{"formula": "trigonal C2 Mg1 N2 Ti3", "sg": "P-3m1, no. 164", "xc": "r²SCAN", "volume [Å³ per atom]": 10}
{"formula": "tetragonal Al16 In15 Mo1 Sb32", "sg": "P-42m, no. 111", "xc": "r2SCAN+rVV10", "volume [Å³ per atom]": 32}
{"formula": "monoclinic C4 Rh1 Y3 (001)", "sg": "C2/m, no. 12", "xc": "r2SCAN+rVV10", "WF [eV]": 2.7}
{"formula": "Hf9V11Si10", "sg": "P4", "xc": "r²SCAN", "shear modulus G [GPa]": 69, "modulus of elasticity [GPa]": 182}